compound & symmetry & system & functional & remark & result & expt. \\
\hline
digallium trisulfide & P4_2nm & - & HSEsol & - & net spin moment 0.00 μB/atom & - \\
Co8 S13 Se3 & R3 & - & the study of a magnetic slab (r2SCAN) & - & bulk-to-surface increase in magnetic moment Δμ of the most strongly magnetic species 0.01 Bohr magnetons & - \\
Hf1 La2 Mg2 O12 W1 Zn2 & P2/c & - & DFT-r2SCAN & - & bulk modulus K 159 GPa & - \\
Sb4 Se3 & R-3m & (0001) surface plane & r2SCAN+D4 & - & E_vac − EF 4.74 eV & - \\
Au6 Ba1 Ca1 Ge6 Sc4 & P3 & - & a learned potential, on a structure that the potential relaxed and DFT didn't & - & equilibrium volume V0 from ML force field relaxation only (no DFT relaxation) 20.05 Å3/atom; ΔEf with both energy and relaxation from an ML potential instead of DFT -0.658 eV/atom; energy relative to competing phases from a machine-learning potential, on a geometry optimized with the potential but not with DFT 81 meV/atom & - \\
NaSr2Ni4Al2Si2 & P4/mmm & - & DFT-r2SCAN & - & bulk modulus K 28 GPa & - \\
bismuth trioxide & P4/nmm & - & G0W0@r2SCAN (with r2SCAN's spin-orbit coupling added) & - & theoretical direct QP gap (G₀W₀+SOC) 1.48 eV; lowest direct bandgap relative to the fundamental bandgap (one-shot GW with spin-orbit interaction) 0.49 eV & - \\
Ca1 Fe1 Mo1 O24 P6 Sb2 & R3 & carriers: both & DFT-HSE06 & without spin-orbit coupling & minimum vertical separation between the two lowest conduction bands near the CBM (HSE06, up to 5 eV) 0.01 eV; HSE06 hole effective mass along the lightest direction 23.69 m_0; largest principal hole effective mass (HSE06) 39.17 m_0; assured m*_DOS,h (HSE06) 8.75 m_0; valence band complexity factor Nv*K* from HSE06 0.3; assured hole complexity factor calculated with the HSE06 hybrid functional 0.3 & - \\
H1 Mo5 Se2 Ta1 Te6 & P3_1 & - & DFT-r2SCAN & - & modulus of rigidity 17 GPa; elastic modulus 44 GPa & - \\
Ag1 Al1 O6 Si2 & C2/c & - & DFT-HSE06 & - & theoretical smallest direct band-gap energy Eg,dir 4.91 eV; theoretical E_gap with SO coupling 4.82 eV; density 4.54 g cm⁻³; E_compound − E_competing phases 60 meV/atom & - \\
Be1 Cd1 Se2 & Pna2_1 & - & DFT-HSE06 & - & theoretical smallest direct band-gap energy Eg,dir 2.87 eV & - \\
CdInAsTe & Pmn21 & - & DFT-HSE06 & - & theoretical smallest direct band-gap energy Eg,dir 0.74 eV; theoretical E_gap with SO coupling 0.53 eV & - \\
S6 Ta3 Ti1 & P6_3/mcm & - & rev-vdW-DF2 & the magnetic order is undecided & largest site-resolved magnetic moment 0.73 Bohr magnetons; saturation magnetization 0.07 T; magnitude of the spin polarisation P at the Fermi energy 97 %; ferromagnetic stabilization energy relative to the lowest competing magnetic order 3 meV per magnetic atom & - \\
rock-salt titanium(III) nitride & - & - & DFT-r2SCAN & - & bulk modulus K 297 GPa & bulk modulus = 288 GPa (rock salt (B1)) \\
beta-FeB4O7 & - & - & r2SCAN+U & - & largest site-resolved magnetic moment 3.45 Bohr magnetons; saturation magnetization 0.00 T; ferromagnetic stabilization energy relative to the lowest competing magnetic order -2 meV per magnetic atom & - \\
Ga2AlSe2S2 & P63/mmc & - & r2SCAN+rVV10 & - & ΔEf -0.87 eV/atom & - \\
Ge2 Mo4 Sc2 Si2 Y1 & Immm & - & DFT-r2SCAN & - & average energy of a set of vacancies 2.39 eV & - \\
Ni9Au2O13 & Cm & - & DFT-r2SCAN & - & V/N 10.5 Å3/atom & - \\
Cl1 Cu4 Se1 Te2 & I-42m & - & r2SCAN+rVV10 & - & V/N 21.8 Å3/atom & - \\
O2 P1 Zr2 & P-3m1 & - & DFT-r2SCAN & - & theoretical energy gap 0.00 eV & - \\
Cd7TlP16 & P1 & - & r2SCANh & - & theoretical energy gap 0.81 eV & - \\
K1 Li1 O1 & Cmce & - & DFT-HSE06 & - & V/N 14.8 Å3/atom & - \\
B16 Hg4 Sc3 Zr6 & C2/m & - & DFT-r2SCAN & - & V/N 12.5 Å3/atom & - \\
Cu1 Fe1 Mo2 O8 & C2/c & - & r2SCAN+U & the magnetic order is undecided & largest site-resolved magnetic moment 3.91 Bohr magnetons; saturation magnetization 0.35 T; ferromagnetic stabilization energy relative to the lowest competing magnetic order 0.0 meV per magnetic atom & - \\